Calculated properties

HSE06 gives PdHBr4 (C2/c) a calculated least direct gap of 0.25 eV. r2SCAN+rVV10 shifted to the HSE06 gap gives Na7In3Se8 (P-1) a refractive index at 589 nm (at 38° from c) of 2.44, a refractive index at 589 nm (at 42° from b) of 2.48 and a refractive index at 589 nm (at 15° from a) of 2.54. r2SCAN+rVV10 predicts that K3Ag2PdCl9 (P-3m1) has an absorption of a small sphere in water (400 to 700 nm) of 35 μm²/μm³ and an absorption of a small sphere in water (700 to 1350 nm) of 20 μm²/μm³. r2SCAN+U shifted to the HSE06 gap predicts that LiGaUCl6 (P-31c) has a refractive index at long wavelengths of 1.82, an electronic permittivity of 3.32, a refractive index at 589 nm of 1.87, a birefringence at long wavelengths of 0.005, a birefringence at 589 nm of 0.005 and a Abbe number of 21. r2SCAN gives Sr3AgGa3 (C2/m) an electrons per atom (filled shells, Ag 4d) of 9.8, a band centre from the Fermi level (filled shells, Ag 4d) of -4.89 eV, an electrons per atom (filled shells, Ga 4s) of 1.4, a band centre from the Fermi level (filled shells, Ga 4s) of -5.96 eV, an electrons per atom (filled shells, Ga 4p) of 2.8 and a band centre from the Fermi level (filled shells, Ga 4p) of -1.53 eV. r2SCAN gives Sr2Zn7In (P-4m2) an elastic constant (C11) of 95.7 GPa, an elastic constant (C12) of 20.0 GPa, an elastic constant (C13) of 46.2 GPa, an elastic constant (C33) of 76.4 GPa, an elastic constant (C44) of 32.2 GPa and an elastic constant (C66) of 22.9 GPa. r2SCAN gives Sr2Ni4InSn3 (P-4m2) an absorption of a small sphere in water (400 to 700 nm) of 29 μm²/μm³ and an absorption of a small sphere in water (700 to 1350 nm) of 6.4 μm²/μm³. HSE06 gives Ag2FeCrO4 (P-3m1) a calculated band gap of 2.5 eV.